At the DD-PBE0 on HSE06 geometries level, a nearest-neighbor Cu_i–In_Hf pair in monoclinic hafnium dioxide (charge -1, spin 1/2, about C1 symmetry, nucleus: Hf with 7 O at 2.04 to 2.28 Å, 4.36 Å from the atom with the most spin) (remark: hardly checked against measurements for such a metal; this charge is never the stable one; the orbital term is left out, and may be large; the isotropic part lacks core polarization) shows an isotropic ¹⁷⁷Hf hyperfine coupling a of 40.2 MHz and an axial ¹⁷⁷Hf hyperfine coupling b (A∥ = a + 2b) of 1.18 MHz.